Computed values

Calculations on AgMg2Nd (Fm-3m) with r²SCAN (remark: 4f moments left out) yield a net moment of 0.00 μB per atom. Calculations on Co2GaSn (Fm-3m) with r²SCAN yield a net moment of 0.38 μB per atom. With r²SCAN, we obtain for Gd2Fe17C3 (R-3m) a net moment of 1.26 μB per atom. With r²SCAN, we obtain for LuY35Mo6O72 (P1) a net moment of 0.00 μB per atom.